Calculated properties

Formula; Symmetry; System; Theory; N↑ − N↓ in the atom's Voronoi cell [electrons]
4H-silicon carbide; P6_3mc, No. 186; substitutional S impurity at the C site complexed with a substitutional vanadium impurity at the Si site, 4H polytype, charge +1, spin 1, on the quasi-cubic site of C and the quasi-cubic site of Si, about C3v symmetry, nucleus: Si with 4 C at 1.84 to 1.90 Å, 3.16 Å from the atom with the most spin, mean of 6 alike; r2SCAN on HSE06 geometries; 0.007